[scalar-relativistic MP2] isolated neutral Ar–Ar atom pair, lowest electronic state found, head-on collision, by centre-of-mass energy (remark: the same calculation in r2SCAN missed its lab check on noble gases' repulsion below 80 eV): classical turning point at 1 eV = 2.420 Å, classical turning point at 3 eV = 2.115 Å, classical turning point at 10 eV = 1.749 Å, classical turning point at 30 eV = 1.371 Å, classical turning point at 300 eV = 0.718 Å, classical turning point at 1000 eV = 0.4556 Å
[r2SCAN+rVV10] H/Si(111) surface, H-covered everywhere but the reaction site, reaction I* + H* → HI(g) (recombinative desorption) at two neighbouring top atoms (Si-I and Si-H), 1.15 nm² cell (remark: not checked against measurements): reaction energy to the separated products = 3.32 eV
[HSE06 on r2SCAN+rVV10 geometries] polar orthorhombic (Pca21) HfO2 with La on 6.25% of the cation sites and compensating vacancies on 1.56% of the O sites, with the dopants filling adjacent cation planes in turn, normal to the polar phase's c axis, stress-free, Hf30La2O63 cell, lowest unconstrained path found for polarization reversal in 32 formula units (remark: not checked against measurements): polarization reversal barrier = 39.7 meV per formula unit
[PBEsol ΔSCF on r2SCAN+rVV10 geometries] bare (110)-oriented molybdenum surface, surface Mo atom (bonded to 10 Mo, and to Co of the adsorbate; 0.1 Å above the adsorbate-free surface's top heavy atom) beside the adsorbed product of the step CoCp(CO)2 → Co(C5H5)(CO)* + CO*, coverage 0.89 per nm² (remark: its lab check passed, but had no case like this; the product may have lower forms): Mo 3d5/2 binding energy (referenced to the Fermi level, calibrated to one measured line) = 227.88 eV, ΔBE(Mo 3d5/2) vs. the substrate peak = -0.02 eV